{"formula": "RhNbSb", "sg": "F-43m", "xc": "PBE", "magnetic moment [μB per atom]": 0.3}
{"formula": "Hg2La2O2Te3", "sg": "I-4m2", "xc": "r2SCAN", "magnetic moment [μB per atom]": 0.0}